Calculated properties

Crystal; Space group; Case; Method; Remark; Result
the reaction CH3NH2* → CH2NH2* + H* on Hf/N-terminated HfN(100); -; -; harmonic transition-state theory on RPBE//rev-vdW-DF2; the program warned about an electronic state; "decadic logarithm of the forward rate coefficient in s⁻¹ at 200 °C -3.4; decadic logarithm of the forward rate coefficient in s⁻¹ at 300 °C -0.7; decadic logarithm of the forward rate coefficient in s⁻¹ at 400 °C 1.1; log10 of the reverse rate coefficient in s⁻¹ per surface site at 300 °C, for unit coverages of the reacting species -2.3; log10 of the reactive sticking probability at 300 °C -12.9"
bare (010) face of beta-Ga₂O₃; -; "surface Ga atom (bonded to 3 O, and to O of the adsorbate; 0.1 Å below the adsorbate-free surface's top heavy atom) beside reacted hexafluoroacetylacetone (enol) (split into C5HF6O2 (on Ga and O) and H (on O)), θ = 0.73 nm⁻²"; r2SCAN on r2SCAN+rVV10 geometries; "the surface is metastable, as it has a lower form; other products may be lower"; "Ga Bader charge (ground state) 1.93 e; Bader charge on Ga in the core-hole state, including the charge of the hole 2.33 e"
thermal ALD of RhSi on Si-terminated MnP-type RhSi(011) (axes b < a < c) from RhF6, then SiH2I2; -; doses: 10 Pa for 2 s then 100 Pa for 10 s, with 5 s purges; a mean-field microkinetic model on optB88-vdW//rev-vdW-DF2 (worse than guessing on published processes); "this model missed its lab check; some by-products' volatility is assumed; saturation is unsure, as dense layers rebuild the surface; a dose's limit may be the assumed depth at some temperatures; near this end, the cycles swing, perhaps falsely, and their mean is taken"; ALD window lower temperature limit, 50–400 °C scan 325 °C
orthorhombic TaNi₃; Pmmn, No. 59; r2SCAN-relaxed structure, a < c < b; r2SCAN + spin-orbit coupling; -; ⟨v_F⟩ 3.41 ×10⁵ m/s
single Ni adatom on a free-standing pristine 1T-ZrS₂ monolayer; -; as adsorbed, periodic sheet model with 48 atoms; HSE06+rVV10 on r2SCAN+rVV10 geometries; -; "top filled electronic level, measured from the vacuum level on the side where the atom sits -6.64 eV; absolute LUMO level on the vacuum scale, atom side -5.05 eV"
cleavage of the HfCl₃–NC₄H₈ bond in gas-phase HfCl₃(NC₄H₈); -; ligand: pyrrolidino; B2GP-PLYP-D3(BJ)//ωB97X-D3(BJ); not checked against measurements; bond strength (BDE, 0 K) 4.34 eV
amorphous Ga-Zn-O with Ga:Zn = 1:2; -; "Zn atom (bonded to 4 O; 3.67 Å from the defect) at an O vacancy holding one H (charge -1; as H on metal; the missing O was bonded to 4 Zn; nearest metals Zn at 1.6 Å, Zn at 1.8 Å, Zn at 1.9 Å, Zn at 2.1 Å and Zn at 2.9 Å)"; r²SCAN; "such values missed their lab check; a learned potential made the glass; it may ionize in a larger cell; metals trap two of the electrons, and in HSE06 such forms are almost never as stable as charge +1"; "electric quadrupole interaction constant C_Q(⁶⁷Zn) 14.5 MHz; EFG asymmetry parameter η 0.52"
clean Mo(110); -; pentanenitrile adsorbed, supercell area of 1.12 nm²; rev-vdW-DF2//r2SCAN+rVV10; this method missed its lab check on desorption; molecular adsorption energy, E(surface + molecule) − E(surface) − E(molecule) -3.44 eV
amorphous phase of In-Ga-Zn-O with 4:1:1 cation stoichiometry; -; "In atom (neighbours O at 2.03, 2.04, 2.22 and 2.60 Å; H at 1.80 Å; nearest metal In at 3.32 Å; 1.8 Å from the defect) at an O vacancy holding one H (charge +1; as H on metal; the missing O was bonded to 4 In; nearest metals In at 2.0 Å, In at 2.1 Å, In at 2.2 Å, In at 2.8 Å and In at 3.7 Å)"; HSE06 ΔSCF on r2SCAN geometries; "not checked against measurements; a learned potential made the glass; without the cell's charged background, about 0.2 eV higher per unit of positive charge"; In 3d core-level shift (CLS) from the mean In binding energy in the pristine film 0.30 eV
amorphous phase of In-Ga-Zn-O with 1:1:2 cation stoichiometry; -; In atom (bonded to 5 O at 2.05 to 2.26 Å), defect-free, melt-quenched sample 2; HSE06 on r2SCAN geometries; "such values missed their lab check, which had only other elements; a learned potential made the glass"; ¹¹⁵In NMR quadrupolar coupling parameter C_Q 128 MHz
alpha-Al₂O₃; R-3c, No. 167; Niᵢ defect; r2SCAN with HSE06 band edges; "a lower state may be missing; the carriers may be the host's own; a charge may not be stable"; highest thermodynamically stable charge state 4 e
amorphous In-Zn-O with In:Zn = 1:3; -; "In atom (bonded to 5 O; 3.93 Å from the defect) at an O vacancy (charge +2; the missing O was bonded to 2 In and 2 Zn; nearest metals In at 2.2 Å, Zn at 2.5 Å, Zn at 2.5 Å, In at 2.7 Å and In at 3.2 Å)"; r²SCAN; "not checked against measurements; a learned potential made the glass; without the cell's charged background, about 0.2 eV higher per unit of positive charge; with the core hole its sign may differ"; "initial-state In 1s core-level shift (CLS) from the mean In binding energy in the defect-free film 0.02 eV; defect-induced initial-state shift in the In 1s binding energy of the same atom -0.17 eV"
orthorhombic TaPd₂; Immm, No. 71; -; RPBE; not checked against measurements; "a-axis Drude plasma energy squared 36.7 eV²; square of the intraband plasma energy along the b axis 32.2 eV²; squared Drude plasma frequency (ħω_p)² along c 13.3 eV²"
baddeleyite-type HfO₂; -; Auᵢ defect, total spin moment of 0 μB in the +3 charge state and 1 μB in the +2 charge state; DD-r2SCAN; "one charge is never the lowest (negative U); such values missed their lab check"; "Franck–Condon shift d_FC in charge state +3, from the geometry of charge state +2 1.33 eV; S (q = +3, from the q = +2 geometry) 26; effective harmonic phonon energy of the q = +3 potential energy curve in the +3/+2 configuration coordinate diagram 47 meV; Franck–Condon shift d_FC in charge state +2, from the geometry of charge state +3 1.45 eV; S (q = +2, from the q = +3 geometry) 31; effective harmonic phonon energy of the q = +2 potential energy curve in the +3/+2 configuration coordinate diagram 43 meV"
step TiHF₃* + H* → TiF₃* + H₂* on the Al-terminated γ-TiAl(110) surface; -; -; rev-vdW-DF2; "this method missed its lab check; the saddle is only one stage's, and another may be higher; DFT didn't follow the whole path"; barrier height from the separately adsorbed reactants 1.37 eV
complex of one oxygen vacancy and added NH near the boundary between an amorphous SiO₂ film and the underlying amorphous InGaZnO₄ (atomistic model 2); -; within non-crystalline InGaZnO₄, 2.3 Å from interface no. 1; HSE06; "one site in one model; the defect moves or rebonds away from this site; an unsure charge correction; a lower structure may be missing; not checked against measurements"; energy gained on binding a free NH radical with the Fermi level at the bottom of the amorphous InGaZnO₄ conduction band 3.62 eV
bare amorphous InGaZnO4; -; "F atom (in ClF2; bonded to Cl, and to In of the surface) of reacted ClF3 (split into ClF2 (on In and O) and F (on Zn)), coverage 0.86 per nm²"; r2SCAN on r2SCAN+rVV10 geometries; "one small patch, and a learned potential made the glass; other products may be lower; less sure, as electrons probably drifted into a level that the hole pulls down"; "Bader charge on F in the core-hole state, including the charge of the hole 0.01 e; change in adsorbate Bader electron population from the ground state to the core-hole state (overestimates electron transfer) 0.28"
combined attack of HF(aq) and H₃O⁺(aq) that cleaves the Si–N bond in silicon nitride modeled as the cluster Si(OH)₃-NHSiH₃; -; associative route in 1 M pre-associated etchant with 3 extra explicit solvent waters; LC-ωPBE-D3(BJ)/SMD//B3LYP-D4; "this method missed its lab check; the change with temperature is unreliable; ωB97M-V's Si-N barriers are far below those from measured etch rates"; log10 of the Eyring rate constant per bond (s⁻¹) at 80 °C and 1 M preassociated etchant 6.5
gas-phase reaction WBr6 → WBr5 + Br; -; -; a collision-limit estimate on PBE0-D3(BJ); "not checked against measurements; spin-orbit coupling is treated only roughly"; "log10 k_∞ (s⁻¹), upper bound, 200 °C 2.6; log10 k_∞ (s⁻¹), upper bound, 300 °C 5.2; log10 k_∞ (s⁻¹), upper bound, 400 °C 7.0"
CH₃F on the (110) surface of tungsten; -; -; optB88-vdW//rev-vdW-DF2; the same calculation in rev-vdW-DF2 missed its lab check on binding energies; "ΔG_ads (harmonic approximation, 200 °C, 10 Pa) 0.68 eV; ΔG_ads (harmonic approximation, 300 °C, 10 Pa) 0.89 eV; ΔG_ads (harmonic approximation, 400 °C, 10 Pa) 1.09 eV"
(111) surface of silicon with one Cl atop every top-layer Si atom; -; "etch step (*Si)2SiCl2 → the surface without it + SiCl2(g) (SiCl2 leaving; once the site has reacted with 1 HCl), cell area 1.15 nm²"; HSE06-D3(BJ)//r2SCAN+rVV10; "r2SCAN+rVV10 missed its lab check on barriers; includes the strain of a crowded layer"; "forward activation energy 1.99 eV; energy barrier of the back reaction from an intermediate 0.18 eV; effective barrier including desorption, defined as the largest rise from any state to a later state 2.41 eV"
boron-doped wurtzite AlN, 8.33% of cation sites, column-ordered along the c direction; -; supercell of Al₄₄B₄N₄₈, σ_ij = 0 for all components; HSE06; this method missed its lab check; calculated bandgap (counting any defect levels) 5.8 eV
CH₃NC(CH₃)O* → CH₃C(O)NCH₂* + H* on Ru(0001); -; -; optB88-vdW//rev-vdW-DF2; the same calculation in rev-vdW-DF2 missed its lab check; reaction barrier measured from the adsorbed reactant 0.61 eV
gas-phase dissociation GaH(NMe2) → Ga(NMe2) + H; -; -; ωB97M-V//ωB97X-D3(BJ); not checked against measurements; bond strength (BDE, 0 K) 1.27 eV